Calculated properties

Formula  Case  Method  Remark  Result
methyl-functionalized amorphous SiO₂ (model of SiOCH) with 2.8 Si-CH₃/nm² and 1.4 OH/nm²  reaction [C8H17O3P]H* + Ru(EtCp)2 → [C8H17O3P]Ru(EtCp)* + EtCpH (Ru(EtCp)2 = bis(ethylcyclopentadienyl)ruthenium) at a full inhibitor layer of octylphosphonic acid (bound by OctPO3H2 + OH* → PC8H18O3* + H2O; 0.7 per nm²), 1.45 nm² cell, gas at 10 Pa  transition-state theory on rev-vdW-DF2//r2SCAN+rVV10  not checked against measurements; an unconfirmed saddle; one patch of a glass that a learned potential made; the product can fall back, so it assumes a further step that takes 1 s; the separated products may be too high; the slab may have a lower form; with estimated vibrations  log10 of the net rate per site in s⁻¹, ignoring competing reactions (150 °C) -17.8; log10 of the net rate per site in s⁻¹, ignoring competing reactions (250 °C) -13.8; log10 of the net rate per site in s⁻¹, ignoring competing reactions (350 °C) -11.0
clean Mo(110) surface  reaction Mo(CO)6 → Mo(CO)5* + CO*, 1.12 nm² cell, gas at 10 Pa  transition-state theory on optB88-vdW//r2SCAN+rVV10  r2SCAN+rVV10 missed its lab check on sticking probabilities; a higher saddle may lie on the way; the adsorbed molecule has a nearly broken bond  log10 of the net rate per site in s⁻¹, ignoring competing reactions (150 °C) 4.2; log10 of the net rate per site in s⁻¹, ignoring competing reactions (250 °C) 4.1; log10 of the net rate per site in s⁻¹, ignoring competing reactions (350 °C) 4.1; log10 of the net rate per site in s⁻¹, ignoring competing reactions (450 °C) 3.9
amorphous Al2O3 with 7.2 OH per nm²  reaction O-H* + Mo(NMe2)4 → O-Mo(NMe2)3* + HNMe2 (Mo(NMe2)4 = tetrakis(dimethylamido)molybdenum) at a full inhibitor layer of (dimethylamino)trimethylsilane (bound by SiMe3(NMe2) + H* → SiC3H9* + C2H7N; 2.7 per nm²), less one molecule per cell,, 1.11 nm² cell, gas at 10 Pa  transition-state theory on rev-vdW-DF2//r2SCAN+rVV10  not checked against measurements; its electronic state is in doubt; one patch of a glass that a learned potential made; the slab has a lower form; with estimated vibrations  log10 of the net rate per site in s⁻¹, ignoring competing reactions (150 °C) -10.6; log10 of the net rate per site in s⁻¹, ignoring competing reactions (250 °C) -9.5; log10 of the net rate per site in s⁻¹, ignoring competing reactions (350 °C) -8.7
bare TiN(100) slab  reaction RuO4 → RuO3* + O* at a full inhibitor layer of acetylacetone (enol) (bound by Hacac → C5H7O2* + ½ H2; 3.4 per nm²), less one molecule per cell,, 1.78 nm² cell, gas at 10 Pa  transition-state theory on rev-vdW-DF2//r2SCAN+rVV10  not checked against measurements; from a constrained structure, not a true saddle; its electronic state is in doubt; other bonds change too; with estimated vibrations  log10 of the net rate per site in s⁻¹, ignoring competing reactions (150 °C) 4.3; log10 of the net rate per site in s⁻¹, ignoring competing reactions (250 °C) 4.3; log10 of the net rate per site in s⁻¹, ignoring competing reactions (350 °C) 4.2
Ru(0001) precovered with one monolayer of H in threefold fcc hollows  reaction BuSH → SBu* + H* (by S-H scission; BuSH = butanethiol), 1.01 nm² cell, gas at 10 Pa  transition-state theory on r2SCAN+rVV10  this method missed its lab check on sticking probabilities; assumes that the H is carried off  log10 of the net rate per site in s⁻¹, ignoring competing reactions (150 °C) -4.2; log10 of the net rate per site in s⁻¹, ignoring competing reactions (250 °C) -3.5; log10 of the net rate per site in s⁻¹, ignoring competing reactions (350 °C) -3.1; log10 of the net rate per site in s⁻¹, ignoring competing reactions (450 °C) -2.7
a-Si₃N₄ slab terminated by NH₂ (4.3 nm⁻²) and NH (4.3 nm⁻²)  reaction N-H* + Hf(NMe2)4 → N-Hf(NMe2)3* + HNMe2 (Hf(NMe2)4 = tetrakis(dimethylamido)hafnium) at a full inhibitor layer of acetic acid (bound by AcOH + NH2* → C2H3O2* + NH3; 4.3 per nm²), 1.16 nm² cell, gas at 10 Pa  transition-state theory on optB88-vdW//r2SCAN+rVV10  not checked against measurements; its edge-sharing tetrahedra may be unusually reactive; one patch of a glass that a learned potential made; the slab has a lower form; with estimated vibrations  log10 of the net rate per site in s⁻¹, ignoring competing reactions (150 °C) -11.0; log10 of the net rate per site in s⁻¹, ignoring competing reactions (250 °C) -10.0; log10 of the net rate per site in s⁻¹, ignoring competing reactions (350 °C) -9.4
amorphous HfO₂ surface with an OH density of 6.7 nm⁻²  reaction [C4H9S]* + Hf(MeCp)2Me2 → Me* + [C4H9S]Hf(MeCp)2Me (Hf(MeCp)2Me2 = dimethylbis(methylcyclopentadienyl)hafnium) at a full inhibitor layer of butanethiol (bound by BuSH + OH* → C4H9S* + H2O; 3.3 per nm²), less one molecule per cell,, 1.19 nm² cell, gas at 10 Pa  transition-state theory on rev-vdW-DF2//r2SCAN+rVV10  not checked against measurements; one patch of a glass that a learned potential made; with estimated vibrations  log10 of the net rate per site in s⁻¹, ignoring competing reactions (150 °C) -12.2; log10 of the net rate per site in s⁻¹, ignoring competing reactions (250 °C) -9.4; log10 of the net rate per site in s⁻¹, ignoring competing reactions (350 °C) -8.2
clean W(110) surface  reaction Ru(EtCp)2 → Ru(EtCp)* + EtCp* (Ru(EtCp)2 = bis(ethylcyclopentadienyl)ruthenium) at a full inhibitor layer of acetic acid (bound by AcOH → C2H3O2* + ½ H2; 7.4 per nm²), less one molecule per cell,, 1.48 nm² cell, gas at 10 Pa  transition-state theory on rev-vdW-DF2//r2SCAN+rVV10  not checked against measurements; from a constrained structure, not a true saddle; the final products' energy is unknown; the inhibitors move aside, over an unknown barrier; with estimated vibrations  log10 of the net rate per site in s⁻¹, ignoring competing reactions (150 °C) -110.8; log10 of the net rate per site in s⁻¹, ignoring competing reactions (250 °C) -90.0; log10 of the net rate per site in s⁻¹, ignoring competing reactions (350 °C) -75.8
bare Cu(111)  reaction C2H5* → C2H4 + H* at a full inhibitor layer of iodoethane (bound by EtI → C2H5* + I*; 2.7 per nm²), 1.48 nm² cell  transition-state theory on rev-vdW-DF2//r2SCAN+rVV10  r2SCAN+rVV10 missed its lab check on layers' densities and losses  log10 of the net rate per site in s⁻¹, ignoring competing reactions (150 °C) 5.1; log10 of the net rate per site in s⁻¹, ignoring competing reactions (250 °C) 6.5; log10 of the net rate per site in s⁻¹, ignoring competing reactions (350 °C) 7.6; log10 of the net rate per site in s⁻¹, ignoring competing reactions (450 °C) 8.3